First-principles data

F-covered α-cristobalite SiO2(101), 4.9 F per nm², ligand transfer F* + CH3OH → OCH3* + HF, which hands OCH3 to a top Si atom (originally bonded to 3 O and 1 F), surface unit cell of 1.63 nm²; r²SCAN+rVV10; O-Si separation at the saddle point (bond formed in the reaction): 1.73 Å; H-F separation at the saddle point (bond formed in the reaction): 1.22 Å; hydrogen-oxygen distance in the transition-state geometry, for the bond that breaks: 1.13 Å; fluorine-silicon distance in the transition-state geometry, for the bond that breaks: 2.05 Å; lower bound for the TS imaginary mode (magnitude): 548 cm⁻¹